Computed values

Formula  System  Functional  Remark  Quadrupole coupling C_Q of ⁷¹Ga [MHz]
InGaZnO4 in a low-density amorphous state at 4.75 g/cm³  Ga atom (bonded to 4 O; 3.26 Å from the defect) at an O vacancy holding one H (charge +1; as H on metal; the missing O was bonded to 2 In and 1 Ga; nearest metals Ga at 1.9 Å, In at 2.4 Å, In at 2.9 Å, Zn at 3.3 Å and Zn at 4.0 Å)  LAK on r2SCAN geometries  such values missed their lab check; a learned potential made the glass  -19.4